Calculated properties

Crystal & Space group & Case & Method & Remark & Result \\
\hline
Ta2Pd3Se8 & Pbam & H in an interstitial position (H_i) & hybrid DFT (HSE06) & - & (+/0) CTL above the VBM 0.93 eV; (+/0) CTL below the CBM 0.30 eV; (0/−) CTL above the VBM 1.04 eV; (0/−) CTL below the CBM 0.20 eV \\
SrCa(CO3)2 & Pmc21 & Ca vacancy & r2SCAN with HSE06 band edges & further charges may be stable & (−/2−) CTL above the VBM 2.42 eV; (−/2−) CTL below the CBM 4.36 eV \\
Au2O(SeO3)2 & Pba2 & Cu in an interstitial position (Cu_i) & r2SCAN+rVV10 with HSE06 band edges & further charges may be stable & (2+/+) CTL above the VBM 0.77 eV; (2+/+) CTL below the CBM 2.23 eV \\
normal spinel magnesium orthotitanate & - & Ti-site Al (Al_Ti) & hybrid DFT (HSE06) & further charges may be stable & (0/−) CTL above the VBM 1.16 eV; (0/−) CTL below the CBM 5.14 eV \\
ScAsS3 & Pnma & As-site Se (Se_As) & hybrid DFT (HSE06) & - & (+/0) CTL above the VBM 0.61 eV; (+/0) CTL below the CBM 0.98 eV; (0/−) CTL above the VBM 0.95 eV; (0/−) CTL below the CBM 0.64 eV \\
ordered Hf0.75Zr0.25S2 & R-3m & S-site N (N_S), 18h site at (0.17, 0.83, 0.09) & hybrid DFT (HSE06) & further charges may be stable & (+/−) CTL above the VBM 0.11 eV; (+/−) CTL below the CBM 1.59 eV \\
AgTeO3 & P21/m & O vacancy, site 4f at 0.26 0.06 0.72 & DD-RSH-CAM & - & (0/2−) CTL above the VBM 2.64 eV; (0/2−) CTL below the CBM 1.04 eV \\
Cs2Te2 & Pbam & Te-site F (F_Te) & DD-RSH-CAM & - & (+/0) CTL above the VBM 0.78 eV; (+/0) CTL below the CBM 1.64 eV; (0/−) CTL above the VBM 0.88 eV; (0/−) CTL below the CBM 1.54 eV \\
Ba2LaTaO6 & P2_1/c & La-site Mg (Mg_La) & r2SCAN with HSE06 band edges & - & (0/−) CTL above the VBM 0.98 eV; (0/−) CTL below the CBM 4.11 eV \\
Y2TeSe2 & Immm & Se-site N (N_Se) & r2SCAN+rVV10 with HSE06 band edges & further charges may be stable & (0/−) CTL above the VBM 0.35 eV; (0/−) CTL below the CBM 1.78 eV \\
Ca6GaN5 & P6_3/mcm & Ca-site Li (Li_Ca) & r2SCAN with HSE06 band edges & - & (0/−) CTL above the VBM 0.70 eV; (0/−) CTL below the CBM 0.93 eV \\
beta-gallium oxide & C2/m & Ga-site As (As_Ga), Wyckoff site 4i, x = 0.34, y = 0, z = 0.19 & hybrid DFT (HSE06) & further charges may be stable & (2+/0) CTL above the VBM 2.91 eV; (2+/0) CTL below the CBM 1.30 eV \\
BaSn2O3 & C2/c & native O interstitial (O_i) & r2SCAN with HSE06 band edges & further charges may be stable & (0/2−) CTL above the VBM 1.24 eV; (0/2−) CTL below the CBM 0.49 eV \\
antifluorite Mg2Sn & Fm-3m & Li on Mg's site & r2SCAN with HSE06 band edges & - & (0/−) CTL above the VBM 0.01 eV; (0/−) CTL below the CBM 0.18 eV \\
magnesium tin nitride & I-42d & Sn on the Mg site (Sn_Mg) & hybrid DFT (HSE06) & further charges may be stable & (2+/+) CTL above the VBM 2.07 eV; (2+/+) CTL below the CBM 0.11 eV; (+/0) CTL above the VBM 2.15 eV; (+/0) CTL below the CBM 0.03 eV \\
zinc diarsenide & P4_32_12 & As-site Si (Si_As), Wyckoff site 8b, x = 0.17, y = 0.69, z = 0.45 & DD-RSH-CAM & further charges may be stable & (0/−) CTL above the VBM 0.57 eV; (0/−) CTL below the CBM 1.16 eV \\